First-principles data

1. (0001) face of ruthenium with 25% of its hcp hollows filled by oxygen in a 2×2 superstructure, surface Ru atom (bonded to 9 Ru, and to O of the adsorbate; 1.2 Å below the adsorbate-free surface's top heavy atom) beside intact adsorbed EtOH, θ = 0.99 nm⁻²: PBEsol ΔSCF on r²SCAN+rVV10 geometries core-level Ru 3d5/2 binding energy (from the Fermi level, calibrated to one measured line) 279.76 eV, core-level Ru 3d5/2 binding-energy shift (relative to the substrate's own line) -0.24 eV